compound; system; theory; shortest adsorbate-to-substrate O–Ir bond distance [angstrom]; O–H bond distance in the adsorbate [angstrom]
OH on acac-precovered Ir(111) (1.9 acac/nm²); 1.61 nm² cell, acac: acetylacetonate; rev-vdW-DF2; 2.00; 0.98